First-principles data

According to HSE, HgPbSn4Se6 (C2/m, monoclinic) has a calculated electronic band gap of 0.0 eV.
At the r²SCAN+rVV10+SOC level, a sheet of Ge2SnF8 (C2/m) (2 layers) shows an electron band mass of 1.00 mₑ.
According to GGA-PBEsol, a (100)-oriented slab of Co2N (~8 Å thick, outermost Co replaced by Ir) has a D(E) averaged from about 0.2 eV below to about 0.2 eV above E_F of 0.897 states/eV per atom.
According to GGA-PBEsol, a substitutional selenium impurity at the sulfur site in MgSO4 (I-4, tetragonal) (sublattice concentration 1/4) has a threshold energy for strong absorption (10 per micrometer) of 6.053 eV, a reflectance (589 nm) of 4.195 %, a 589 nm refractive index of 1.515, an optical constant k at λ = 589 nm of 0.000, a 193 nm refractive index of 1.405 and an optical constant k at λ = 193 nm of 0.483.